First-principles data

formula, space group, theory, remark, result
ZnFeZr, Imma, DFT-r2SCAN, -, ΔHf -0.18 eV/atom
ZrGaSbO6, P42nm, DFT-HSE06, -, computed band-gap energy 4.41 eV
VMoRuPt, Pmmm, DFT-r2SCAN, -, ρλ along the worst axis 7.22 ×10⁻¹⁶ Ω m²
Pt4SrBa2Sb3, P-4m2, r2SCAN+rVV10, -, distance between the nearest platinum and antimony atoms 2.62 Å; distance between the nearest strontium and platinum atoms 2.89 Å; distance between the nearest barium and platinum atoms 3.50 Å
AgMnY2, P4/mmm, DFT-r2SCAN, -, color coordinate L* 72; redness (a*) 6; yellowness (b*) 8; C* (CIELAB color) 10
LiCN, Pnma, DFT-r2SCAN, -, distance between the nearest carbon and nitrogen atoms 1.17 Å; distance between the nearest lithium and nitrogen atoms 2.05 Å
Ba10N5IBr4, R-3m, r2SCAN+rVV10, -, avg. Bader charge (Ba) 1.34 e; avg. Bader charge (N) -1.86 e; avg. Bader charge (I) -0.79 e; avg. Bader charge (Br) -0.82 e
Ti3PSe3, I4132, DFT-r2SCAN, -, ΔHf -1.33 eV/atom
Zn6NbHf, P4/mmm, DFT-r2SCAN, -, principal component of the electric field gradient at the hafnium site 3.10 ×10²¹ V/m²; ηQ(Hf) 0.00; size of the Hf NMR quadrupolar coupling CQ 253 MHz; highest NQR transition frequency for Hf 54.1 MHz; principal component of the electric field gradient at the niobium site -2.33 ×10²¹ V/m²; ηQ(Nb) 0.00
HfLiKO3, Cmcm, DFT-r2SCAN, -, size of the Li NMR quadrupolar coupling CQ 0.132 MHz; highest NQR transition frequency for Li 0.069 MHz; principal component of the electric field gradient at the hafnium site 19.6 ×10²¹ V/m²; ηQ(Hf) 0.86; size of the Hf NMR quadrupolar coupling CQ 1599 MHz; highest NQR transition frequency for Hf 316 MHz
ZrScY2O, P4/mmm, DFT-r2SCAN, -, spectral reflectance R(λ) at 450 nm 54 %; spectral reflectance R(λ) at 550 nm 57 %; spectral reflectance R(λ) at 633 nm 57 %; spectral reflectance R(λ) at 650 nm 57 %
NpMg5N5, C2/m, DFT-HSE06, -, computed smallest direct gap 1.33 eV
Sc2AsSe, P63/mmc, DFT-r2SCAN, -, Sc 3d contribution to N(EF) in states per eV per Sc atom 0.96; As 4s contribution to N(EF) in states per eV per As atom 0.002; As 4p contribution to N(EF) in states per eV per As atom 0.049; Se 4p contribution to N(EF) in states per eV per Se atom 0.048
Zn2Y4S, C2/m, DFT-r2SCAN, -, maximum sphere-projected spin moment 0.07 μB
davanite (TiK2Si6O15), -, DFT-r2SCAN, -, energy offset between the first and second valence bands 0.22 eV
V2O2F3, Cc, r2SCAN+U, -, maximum sphere-projected spin moment 1.39 μB; stabilization energy of the best altermagnetic state over the best competing magnetic state -33 meV per magnetic atom
TaCoP, Pnma, DFT-r2SCAN, "metallic, and in good metals electrons carry most of the heat", bulk-to-shear modulus ratio 1.97; longitudinal sound velocity vL 6.09 km s⁻¹; transverse speed of sound 3.35 km s⁻¹; Debye sound velocity vD 3.74 km s⁻¹; θ_Debye 479 K; minimum lattice contribution to the thermal conductivity 1.3 W m⁻¹ K⁻¹
Ag4CaP2, R-3m, DFT-r2SCAN, -, ratio of absorption cross-section to particle volume for a small sphere suspended in water at wavelengths of 400 to 700 nm 12 μm²/μm³; ratio of absorption cross-section to particle volume for a small sphere suspended in water at wavelengths of 700 to 1350 nm 1.6 μm²/μm³
C16H18NO3P, P-1, r2SCAN+rVV10, -, energy offset between the first and second valence bands 0.01 eV
CuAl5Se8, F-43m, DFT-HSE06, -, computed smallest direct gap 1.67 eV; computed band gap including spin-orbit coupling 1.62 eV
NaUP3O11, P21/c, DFT-r2SCAN, -, avg. Bader charge (Na) 0.91 e; avg. Bader charge (U) 3.16 e; avg. Bader charge (P) 3.88 e; avg. Bader charge (O) -1.43 e
CsMnO2, C2/c, r2SCAN+U, -, electron DOS effective mass 0.86 m_0; effective conduction band density of states (300 K) 2e+19 per cm³; E(next same-spin CB) − E(lowest CB) 0.26 eV; valence-band hole effective mass 5.9 m_0; valence band DOS mass 7.6 m_0; 300 K effective density of valence-band states NV 5.3e+20 per cm³
Li3NbO4, C2/m, DFT-r2SCAN, -, bulk modulus 101 GPa
ZnMgY, P-62m, DFT-r2SCAN, -, bulk modulus 59 GPa